Computed values

Crystal & Symmetry & Case & Functional & DOS within ~0.4 eV of EF [states/eV per atom] \\
\hline
trigonal Al6CoSi2 & P31m, No. 157 & Ni atom occupying a Si lattice site, 1 out of 12 & PBEsol & 0.273 \\